compound & symmetry & system & measured & functional & remark & result \\
\hline
WCrB & Immm & - & - & DFT (r2SCAN) & - & unit cell dimension a 3.053 Å; length of lattice vector b 4.644 Å; unit-cell parameter c 9.132 Å \\
D022 TiAl3 & I4/mmm & Mg(Ti) defect, doped with 20% magnesium & - & DFT (r2SCAN) & - & unit cell dimension a 3.875 Å; unit-cell parameter c 8.489 Å; avg. dopant–NN distance (12 neighbors) 2.878 Å; volume change per atom 1.799 % \\
tetragonal YOCl & - & - & a = 3.903, c = 6.597 Å (PbFCl type) & DFT (r2SCAN) & - & unit cell dimension a 3.892 Å; unit-cell parameter c 6.693 Å; crystal density 4.598 g/cc; average nearest-neighbor distance ⟨dNN⟩ 2.519 Å; shortest interatomic distance 2.243 Å \\
CdPtRh2O6 & Cmmm & F substituting for O (2-fold site), 1 in 24 & - & DFT (r2SCAN) & - & unit cell dimension a 7.177 Å; length of lattice vector b 10.29 Å; unit-cell parameter c 3.105 Å; avg. dopant–NN distance (2 neighbors) 2.076 Å; volume change per atom 0.410 % \\
Ca2In4O7N & P1 & long dopant–dopant distance & - & DFT-PBEsol & - & unit cell dimension a 5.606 Å; length of lattice vector b 6.459 Å; unit-cell parameter c 10.76 Å; closest separation of the N atom pair 4.242 Å \\
hexagonal close-packed Al & - & Ga(Al) defect, 1 of 48 replaced & - & DFT (r2SCAN) & - & unit cell dimension a 2.811 Å; unit-cell parameter c 4.688 Å; avg. dopant–NN distance (12 neighbors) 2.839 Å; volume change per atom 0.174 % \\
ordered W0.5Mo0.5AsBr & P3m1 & - & - & r2SCAN+D3(BJ) & - & unit cell dimension a 3.277 Å; unit-cell parameter c 13.18 Å \\
NbMo2CrN4 & P3m1 & B(N) defect (next to 6 Mo), 1 of 16 replaced & - & DFT (r2SCAN) & - & unit cell dimension a 2.837 Å; unit-cell parameter c 11.21 Å; avg. dopant–NN distance (6 neighbors) 2.183 Å; volume change per atom 0.791 % \\
HfFeIrGa & F-43m & Co(Ir) defect, 1 of 8 replaced & - & DFT (r2SCAN) & - & unit cell dimension a 6.127 Å; avg. dopant–NN distance (8 neighbors) 2.605 Å; volume change per atom -1.074 % \\
Co2AgCu2Al5 & Cm & - & - & DFT (r2SCAN) & - & unit cell dimension a 12.09 Å; length of lattice vector b 4.020 Å; unit-cell parameter c 6.663 Å; crystal density 5.900 g/cc; average nearest-neighbor distance ⟨dNN⟩ 2.414 Å; conventional unit cell angle β 122.0 degrees \\
Li2TlAsS4 & I-42m & Mg(Li) defect, 1 of 8 replaced & - & DFT (r2SCAN) & - & unit cell dimension a 6.630 Å; unit-cell parameter c 8.297 Å; avg. dopant–NN distance (4 neighbors) 2.494 Å; volume change per atom 0.531 % \\
GaBAs2 & I-42d & Hg(Ga) defect, 1 of 16 replaced & - & DFT (r2SCAN) & - & unit cell dimension a 5.289 Å; unit-cell parameter c 10.20 Å; avg. dopant–NN distance (4 neighbors) 2.540 Å; volume change per atom 0.611 % \\
Pt2Si3 & P63/mmc & Rh(Pt) defect, doped with 25% rhodium & - & DFT (r2SCAN) & - & unit cell dimension a 3.864 Å; unit-cell parameter c 12.09 Å; avg. dopant–NN distance (8 neighbors) 2.495 Å; volume change per atom -1.643 % \\
α-Zn3P2 & P42/nmc & As substituting for P (site 2 of 3), 1 in 16 & - & DFT (r2SCAN) & - & unit cell dimension a 8.052 Å; unit-cell parameter c 11.35 Å; avg. dopant–NN distance (4 neighbors) 2.410 Å; volume change per atom 0.624 % \\
NpPd2Si2 & I4/mmm & Sb(Si) defect, 1 of 10 replaced & - & DFT-PBEsol & not the ground state & unit cell dimension a 4.066 Å; unit-cell parameter c 10.29 Å; avg. dopant–NN distance (5 neighbors) 2.616 Å; volume change per atom 3.006 % \\
Nb & P63/mmc & Ta(Nb) defect (16-fold site), 1 of 36 replaced & - & DFT (r2SCAN) & - & unit cell dimension a 5.476 Å; unit-cell parameter c 8.645 Å; avg. dopant–NN distance (16 neighbors) 3.201 Å; volume change per atom -0.086 % \\